First-principles data

At the r2SCAN+rVV10 level, a single Ar atom on a freestanding 1H-WS₂ monolayer with one S vacancy in the top surface (in its physisorption well on the upper side) shows a net magnetic moment of 0.00 μB.
At the r2SCAN meta-GGA level, the β-Sn (114)[11̄0] symmetric tilt grain boundary (remark: not checked against measurements; r2SCAN puts another bulk phase lower; a lower structure may exist; may depend on the cell's size) shows a W_sep (to plain, relaxed crystal faces) of 0.67 J/m2.
At the r2SCAN meta-GGA level, an O atom (bonded to 3 In; 2.99 Å from the defect) at an O vacancy (charge +2; the missing O was bonded to 4 In; nearest metals In at 2.1 Å, In at 2.2 Å, In at 2.6 Å, In at 2.9 Å and In at 3.5 Å) in amorphous mixed oxide of indium, gallium and zinc in the atomic proportions 2:1:1 (remark: such values missed their lab check; a learned potential made the glass) shows a ¹⁷O QCC (C_Q) of 4.80 MHz and an EFG asymmetry parameter η of 0.12.
At the LAK on r2SCAN geometries level, an O atom (bonded to 1 In, 1 Ga and 1 Zn; 2.38 Å from the defect) at an O vacancy holding one H (charge +1; as H on metal; the missing O was bonded to 1 In, 1 Ga and 2 Zn; nearest metals Zn at 1.7 Å, Zn at 1.9 Å, Ga at 2.2 Å, In at 2.5 Å and Zn at 3.1 Å) in low-density a-InGaZnO₄ model with ρ = 4.75 g·cm⁻³ (remark: such values missed their lab check; a learned potential made the glass) shows a ¹⁷O QCC (C_Q) of 4.10 MHz.
According to transition-state theory with Eckart tunneling on PW6B95-D3(BJ)//ωB97X-D3(BJ), the gas-phase ligand exchange Pt(MeCp)(CH3)3 + SiH3N(CH3)2 → Pt(N(CH3)2)(MeCp)(CH3)2 + SiH3CH3 (remark: not checked against measurements) has a decadic logarithm of the reaction rate constant in cm³ per molecule per second at 100 °C in the high-pressure limit of -43.3, a decadic logarithm of the reaction rate constant in cm³ per molecule per second at 200 °C in the high-pressure limit of -37.9, a decadic logarithm of the reaction rate constant in cm³ per molecule per second at 300 °C in the high-pressure limit of -34.3 and a decadic logarithm of the reaction rate constant in cm³ per molecule per second at 400 °C in the high-pressure limit of -31.7.
According to r2SCAN meta-GGA, an In atom (with a share of the trapped electrons; neighbours O at 2.21, 2.26, 2.31 and 2.65 Å; nearest metal Zn at 2.97 Å; 2.1 Å from the defect) at an O vacancy holding one H (charge -1; as H on metal; the missing O was bonded to 1 In, 1 Ga and 1 Zn; nearest metals Ga at 2.0 Å, In at 2.1 Å, Zn at 2.4 Å, In at 3.2 Å and Zn at 3.5 Å) in amorphous mixed oxide of indium, gallium and zinc in the atomic proportions 1:1:4 (remark: not checked against measurements; a learned potential made the glass; it may ionize in a larger cell; metals trap two of the electrons, and in HSE06 such forms are almost never as stable as charge +1; without the cell's charged background, about 0.2 eV higher per unit of positive charge; with the core hole its sign may differ) has a ΔE_B(In 1s, initial state) with respect to the pristine-film In average of 0.08 eV and an initial-state contribution to the In 1s binding energy shift, referenced to the same atom with no defect present of 0.06 eV.
According to r2SCAN meta-GGA, an O atom (bonded to 1 In and 2 Zn; to 2 In and 1 Zn without the defect; 3.01 Å from the defect) at an O vacancy (charge +2; the missing O was bonded to 1 Ga and 3 Zn; nearest metals Ga at 2.1 Å, Zn at 2.2 Å, Zn at 2.3 Å, Zn at 2.7 Å and Zn at 3.2 Å) in amorphous In-Ga-Zn oxide (In:Ga:Zn = 2:1:2) (remark: not checked against measurements; a learned potential made the glass; includes a lasting rearrangement of the glass; without the cell's charged background, about 0.2 eV higher per unit of positive charge; with the core hole its sign may differ) has a ΔE_B(O 1s, initial state) with respect to the pristine-film O average of 0.36 eV and an initial-state contribution to the O 1s binding energy shift, referenced to the same atom with no defect present of 0.36 eV.
At the ωB97M(2)//PBE0-D3(BJ) level, the gas-phase reaction BMe2(dmae) → BMe2 + dmae (dmae: 2-dimethylaminoethoxo) (remark: not checked against measurements) shows a reaction enthalpy for bond cleavage at 298 K of 590.9 kJ mol⁻¹.
At the scalar-relativistic CCSD(T) level, a single gas-phase pair of neutral Xe and W atoms (lowest-lying state found, unrestricted orbitals) (remark: less sure, as one determinant describes the pair poorly; unlike r2SCAN's) shows a net number of unpaired electrons at 2.2 Å of 4.
According to HSE06 hybrid DFT, silicon at an interstitial site in zinc blende cadmium(II) sulfide (F4̄3m, cubic) (remark: a lower state may be missing; the guest may have taken a host atom's site; this method missed its lab check) has a (+4/+2) defect level above the top of the valence band of 1.07 eV, a (+4/+2) defect level below the bottom of the conduction band of 1.04 eV, a (+2/0) defect level above the top of the valence band of 1.86 eV and a (+2/0) defect level below the bottom of the conduction band of 0.24 eV.
At the harmonic transition-state theory on optB88-vdW//rev-vdW-DF2 level, IrO(CH₂CHCH₂)(a) → Ir(CH₂CHCH₂)(a) + O(a) on the Ir(211) facet (remark: the same calculation in rev-vdW-DF2 missed its lab check on barriers; the barrier may be too low, as DFT didn't follow the whole path) shows a lg(k_fwd/s⁻¹) at 200 °C of 9.3, a lg(k_fwd/s⁻¹) at 300 °C of 10.1, a lg(k_fwd/s⁻¹) at 400 °C of 10.6 and a base-10 logarithm of the per-site reverse rate constant in s⁻¹ at 300 °C and unit coverages of 3.6.
According to HISS, interstitial H near the interface of SiO2 on the polar faces of 4H-SiC (1.2 Å into the amorphous SiO2 from interface 1, the Si face, (0001), of 4H-SiC against SiO2, bonded to 1 C at charge +2, bonded to 1 Si at charge -1, Fermi level at the VBM of 4H-SiC, against H2 molecules) (remark: one site in one model; not checked against measurements) has a formation energy of the defect with charge q = +1 of -2.62 eV and a formation energy of the defect with charge q = 0 of -0.69 eV.
At the GGA-PBEsol level, D022 Al3Nb (I4/mmm) (r2SCAN structure) shows a Sharvin conductance per unit area through the (001) plane of 0.111 ×10¹⁵ S/m², a Sharvin conductance per unit area through the (100) plane of 0.0954 ×10¹⁵ S/m², a Sharvin conductance per unit area through the (110) plane of 0.0935 ×10¹⁵ S/m², a Sharvin conductance per unit area through the (101) plane of 0.104 ×10¹⁵ S/m² and a Sharvin conductance per unit area through the (111) plane of 0.0997 ×10¹⁵ S/m².
According to transition-state theory on r2SCAN+rVV10, the reaction O-[C3H9Si]* + Hf(NMe2)4 → O-Hf(NMe2)3* + [C3H9Si]NMe2 (Hf(NMe2)4 = tetrakis(dimethylamido)hafnium) at a full inhibitor layer of (dimethylamino)trimethylsilane (bound by SiMe3(NMe2) + H* → SiC3H9* + C2H7N; 3.9 per nm²), less one molecule per cell, on amorphous Ta₂O₅ with 4.7 OH/nm² (1.27 nm² surface unit cell, gas-phase pressure of 10 Pa) (remark: not checked against measurements; from a constrained structure, not a true saddle; one patch of a glass that a learned potential made; the slab has a lower form; with estimated vibrations) has a log₁₀ of the Arrhenius prefactor for the surface reaction starting from the adsorbed state, in s⁻¹, at 250 °C of 9.7 and a log k (base 10, k in s⁻¹) for the surface reaction from the adsorbed state at 250 °C of -8.4.
At the detailed balance with unit sticking on optB88-vdW//rev-vdW-DF2 level, HF on the Al/Co-terminated (110) surface of CoAl (remark: the same calculation in rev-vdW-DF2 missed its lab check on binding energies) shows a log10 of the rate constant for desorption in s⁻¹ at 200 °C of 11.3, a log10 of the rate constant for desorption in s⁻¹ at 300 °C of 11.7 and a log10 of the rate constant for desorption in s⁻¹ at 400 °C of 11.9.
At the r2SCAN+rVV10 level, the reaction OH* + benzotriazole → C6H4N3* + H2O on amorphous HfO2 with 6.7 OH per nm² (1.19 nm² cell) (remark: not checked against measurements; one patch of a glass that a learned potential made; other bonds change too) shows a reaction energy from the separated reactants to the adsorbed products of -1.19 eV, a ΔE_rxn (separated reactants → separated products) of 0.71 eV and an energy of desorption of the volatile product of 1.91 eV.
According to LAK on r2SCAN geometries, an O atom (neighbours Ga at 1.84 Å (which has 5 O), Ga at 2.09 Å (4 O), Ga at 2.21 Å (6 O), In at 2.27 Å (5 O); 2.27 Å from the defect) at an O vacancy (charge +1; the missing O was bonded to 3 Ga; nearest metals Ga at 1.8 Å, Ga at 2.0 Å, Ga at 2.2 Å, Ga at 3.1 Å and Zn at 3.1 Å) in amorphous In-Ga-Zn oxide (In:Ga:Zn = 1:4:1) (remark: a learned potential made the glass; it may ionize in a larger cell; this form is never the stable one in HSE06) has a s-projected atomic spin population (PAW sphere) of 0.011 electrons and a n_p↑ − n_p↓ within the atomic PAW sphere of 0.066 electrons.
At the PBEsol ΔSCF on r2SCAN+rVV10 geometries level, a C atom (in CO2; bonded to 2 O, and to O of the surface) of reacted CO2 (turned into CHO3 (with OH from the slab, on Al)) on amorphous Al2O3 with 7.2 OH per nm² (coverage 0.90 per nm²) (remark: not checked against measurements; one small patch, and a learned potential made the glass; the surface is metastable, as it has a lower form; other products may be lower; less sure, as electrons probably drifted into a level that the hole pulls down) shows a shift in C 1s core ionisation energy relative to carbon attached to 2 O in CO₂ gas of -2.13 eV.
At the r2SCAN on r2SCAN+rVV10 geometries level, a surface N atom (bonded to 2 H and Si, and to Si of the adsorbate; 0.9 Å below the adsorbate-free surface's top heavy atom) beside intact adsorbed SiH2Cl2 on a-Si₃N₄ with 4.3 NH₂/nm² and 4.3 NH/nm² (adsorbed at a surface density of 0.86 × 10¹⁴ per cm²) (remark: one small patch, and a learned potential made the glass; the surface is metastable, as it has a lower form) shows a ground-state Bader charge of N of -1.66 e and a Q_Bader of N (final state, incl. core-hole charge) of -1.50 e.
At the r2SCAN meta-GGA level, a Zn atom (bonded to 4 O; 2.95 Å from the defect) at an O vacancy (charge +2; the missing O was bonded to 3 In and 1 Zn; nearest metals In at 2.0 Å, In at 2.2 Å, In at 2.6 Å, Zn at 2.8 Å and Zn at 2.9 Å) in amorphous ternary oxide containing indium and zinc in a mole ratio of 1 to 3 (remark: not checked against measurements; a learned potential made the glass; includes a lasting rearrangement of the glass; without the cell's charged background, about 0.2 eV higher per unit of positive charge; with the core hole its sign may differ) shows a ΔE_B(Zn 1s, initial state) with respect to the pristine-film Zn average of 0.25 eV and an initial-state contribution to the Zn 1s binding energy shift, referenced to the same atom with no defect present of 0.28 eV.
According to rev-vdW-DF2, cyclo[CH(SiH3)CHCHCHCH] adsorbed on Si-terminated Mo3Si(110) (remark: this method missed its lab check) has an adsorption energy (negative values indicate binding) of -2.02 eV and a formation energy (gas-phase references: SiH₄, CH₄, H₂) of 3.97 eV.
According to HSE06 + Boltzmann transport with a constant relaxation time, WAl₁₂ (Im3̄, cubic) (after r2SCAN structural relaxation) (remark: the same calculation in r2SCAN missed its lab check on Hall coefficients for a constant mean free path) has a 295 K ordinary Hall coeff. (low field, − for electrons, + for holes) of -5.29 ×10⁻¹⁰ m³/C.
According to ωB97M-V without VV10//ωB97X-D3(BJ), gaseous 1,4-C6H4F2 (name: 1,4-difluorobenzene) has an electric dipole moment of 0.00 D and an isotropic static electronic polarizability of 10.2 Å^3.
At the ωB97M-V without VV10//ωB97X-D3(BJ) level, gaseous MeNHNH2 (name: methylhydrazine) shows an electric dipole moment of 1.74 D and an isotropic static electronic polarizability of 5.26 Å^3.
At the B3LYP-D4/C-PCM level, the aqueous cleavage of the Hf-O bond of Hf(OH)3-OZr(OH)3 (a cluster model of doped or mixed HfO2) by HF (explicit solvation by 3 further H2O, 1 mol dm⁻³ etchant, mechanism in which the metal first coordinates the new ligand) (remark: this method missed its lab check; the metal has fewer neighbors than in many solids, so may react far more easily than its film; the metal may hold too few waters; ωB97M-V's barriers on metals are below measured ones; forms with a further bridge, which can be much lower, were left out) shows a Gibbs free energy increase at 25 °C between the two points that define the ωB97M-V barrier of 57.6 kJ mol⁻¹.
According to r2SCAN+rVV10, pseudomorphic Nb/Au(100) (3 atomic layers) has a work function Φ of 4.57 eV, a d_min(first layer–Au_sub) of 2.88 angstrom, a net Bader charge per atom of the first layer of 0.50 e, a layer-resolved Hirshfeld spin moment per atom of the top layer, absolute value of 0.00 μB and a d-band center of the top layer relative to the Fermi level of 0.79 eV.
At the harmonic transition-state theory on RPBE//rev-vdW-DF2 level, the reaction H2* → 2 H* on Ru(0001) precovered with 1.3 cymene per nm² (1.59 nm² cell, cymene: p-cymene) shows a base-10 logarithm of the per-site reverse rate constant in s⁻¹ at 300 °C and unit coverages of 7.1 and a log10 of the reactive sticking coefficient at 300 °C, neglecting site blocking by the layer of -0.3.
At the r2SCAN-D4//ωB97X-D3(BJ) level, O-atom loss on electron ionization of gaseous SO₂F (products: SOF⁺ + O + 2 e⁻) (remark: not checked against measurements) shows a thermodynamic threshold energy at 0 K of 13.84 eV.
According to r2SCAN meta-GGA, the full screw dislocation in boron monophosphide (F4̄3m, cubic) (Burgers vector 1/2⟨110⟩, line along ⟨110⟩, core structure: shuffle set, in the middle of a six-membered ring, dipole array with cores 16 Å apart) (remark: the same calculation in HSE06 missed its lab check) has an E_HOMO − E_VBM(bulk), with bulk E_g = 1.42 eV of 0.19 eV and an E_LUMO − E_VBM(bulk) (bulk E_g = 1.42 eV) of 0.95 eV.
At the GGA-PBEsol level, Ir_4 cluster on monolayer WSe₂ (unreacted with the surface) (remark: the same calculation in r2SCAN+rVV10 missed its lab check) shows an energy of the heaped or upright form less the flat-lying form of -0.89 eV.
According to PBE0-D3(BJ)//ωB97X-D3(BJ), the gas-phase dissociative ionization e⁻ + IrMe(CO)4 → Ir(CO)4 + CH3⁺ + 2 e⁻ (remark: not checked against measurements) has a thermodynamic threshold energy at 0 K of 12.20 eV.
At the r2SCAN meta-GGA level, platinum incorporated on the aluminum sublattice in TiAlN₂ (I4₁/amd, tetragonal) (chemically ordered alloy) shows a QTAIM atomic charge q(Pt) of -0.16 e, a local magnetic moment on Pt of 0.0 μB, an Ω_rel of 12.1 Å^3, a shortest platinum-nitrogen distance of 1.96 angstrom and a shortest platinum-aluminum distance of 2.38 angstrom.